At the r2SCAN+rVV10 on rev-vdW-DF2 geometries level, an ordered monolayer of the silanetriol C11H27NO3Si (O-H* + R-Si(OH)3 → O-Si(OH)2R* + H2O, R = 11-aminoundecyl) on 4H-polytype SiC(0001) with every topmost Si atom bearing one OH (4.07 molecules per nm², 1 per cell) (remark: this kind of calculation missed its lab check; on the hexagonally stacked one of this polytype's two terraces; such changes were mostly too negative; the silanes aren't cross-linked; the uncoated slab has two close forms, which differ in work function) shows a change in work function on coating (the step in the vacuum level, with no band bending) of -0.25 eV.